Simulation summary

RuO2 [Pa-3] was studied in r²SCAN (remark: The state that began with all its spins parallel has lost its moments, and lies 5.9 meV per spin above this order in r2SCAN, which is far less than parallel spins do in the model. So its spins don't follow the model, and none of these values can be relied on), where its Néel transition temperature equals 139 K, its magnetic transition temperature from mean-field theory (MFT) equals 278 K and its slowest magnon speed equals 52 km/s.
The 197Au Mössbauer spectrum of BaAuSn2 [Cmcm] was studied in r²SCAN, where its QS(Au) equals 0.44 mm/s, its electric field gradient (EFG) V$_{zz}$ at gold nuclei equals 3.67 ×10²¹ V/m² and its asymmetry parameter of the electric field gradient at Au equals 0.96.
Within r2SCAN with HSE06 band edges, Ba on Zr's site in Ba2Zr7O16 [R-3] (site 18f at 0.0 0.37 0.88, in the growth that favours it most) (remark: further charges may be stable) is found to have a ΔH$_{f}$ (E$_{F}$ = E$_{VBM}$ + E$_{g}$/2) of 2.48 eV.
ternesite (Ca$_{5}$Si$_{2}$O$_{12}$S) (temperature: 300 K) was studied in r²SCAN, where its phonon frequency below which 50% of the heat is carried equals 78 cm⁻¹.
C21H30AuF6Sb [R3] was studied in r2SCAN+rVV10, where its electric field gradient (EFG) V$_{zz}$ at gold nuclei equals 50.8 ×10²¹ V/m², its asymmetry parameter of the electric field gradient at Au equals 0.00, its modulus of the gold nuclear quadrupole coupling e²Qq/h equals 672 MHz and its highest zero-field quadrupole resonance frequency of the Au nuclei equals 336 MHz.
spinel Fe$_{2}$CdO$_{4}$ [No. 227] was studied in r2SCAN+SOC, where its MCA constant equals 0.21 MJ/m³ and its magnetocrystalline energy equals 0.055 meV per magnetic atom.
Within r2SCAN with HSE06 band edges, interstitial Ga in ZnGa2S4 [P-42m] (in the growth that favours it most) (remark: further charges may be stable) is found to have a formation energy in the +3 charge state with the Fermi level at the valence band maximum of -3.60 eV.
MnOF2 [P-1] was studied in r2SCAN+U+rVV10, where its magnetization M equals 0.00 μ_B/atom.
monoclinic SnGa$_{2}$Mn$_{2}$ [No. 12] was studied in r2SCAN+SOC, where its m$_{orb}$(Mn) for M ∥ [0.07 0 1] equals 0.023 μ_B and its orbital moment μ$_{L}$ of Mn for b-axis magnetisation equals 0.014 μ_B.
Within r2SCAN+SOC, p-type conduction in orthorhombic Sn$_{2}$Pd$_{2}$NbY [No. 31] (remark: The undoped crystal's own electrons and holes change the coefficient by 10 μV/K or more up to 10¹⁹ per cm³ at 600 K and up to 10²⁰ at 900 K, and the second set's often at heavier doping and lower temperature too. Those values, of which some even have their sign reversed, hang on the gap, and on giving electrons and holes the same relaxation time. HSE06 gives these bands a gap of 0.54 eV) is found to have a thermoelectric power (TEP) at 900 K with doping of 1e+18 per cubic centimetre of -59 uV/K and a thermoelectric power (TEP) at 900 K with doping of 1e+19 per cubic centimetre of 19 uV/K.
α-ZrNI [Pmmn] was studied in HSE06+SOC, where its undoped thermopower S at 900 K with relaxation time inversely proportional to the DOS equals -328 uV/K.
Within r2SCAN+rVV10, Ba2HgSbP [P21/m] is found to have an electric field gradient (EFG) V$_{zz}$ at mercury nuclei of 55.8 ×10²¹ V/m², an asymmetry parameter of the electric field gradient at Hg of 0.46, a modulus of the mercury nuclear quadrupole coupling e²Qq/h of 522 MHz and a highest zero-field quadrupole resonance frequency of the Hg nuclei of 270 MHz.
Cu$_{2}$ZnGeTe$_{4}$(001) [I$\bar{4}$] on a Sr$_{3}$Ti$_{2}$O$_{7}$(001) [I4/mmm] substrate was studied in r2SCAN+rVV10, where its interfacial dipole energy equals 1.99 eV.
Within r²SCAN, the 193Ir Mössbauer parameters of tetragonal Pt$_{3}$IrMg$_{4}$ [No. 123] is found to have a QS(Ir) of 0.21 mm/s, an electric field gradient (EFG) V$_{zz}$ at iridium nuclei of 1.36 ×10²¹ V/m² and an asymmetry parameter of the electric field gradient at Ir of 0.00.
tetragonal IrNi$_{2}$Hf$_{2}$ [No. 127] was studied in r²SCAN, where its electric field gradient (EFG) V$_{zz}$ at iridium nuclei equals 19.8 ×10²¹ V/m², its asymmetry parameter of the electric field gradient at Ir equals 0.00, its modulus of the iridium nuclear quadrupole coupling e²Qq/h equals 391 MHz and its highest zero-field quadrupole resonance frequency of the Ir nuclei equals 195 MHz.
Within r²SCAN, monoclinic B$_{3}$AsO$_{6}$ [No. 5] is found to have a root-mean-square displacement of B along one axis at 0 K of 0.053 angstrom, a root-mean-square displacement of As along one axis at 0 K of 0.041 angstrom and a root-mean-square displacement of O along one axis at 0 K of 0.059 angstrom.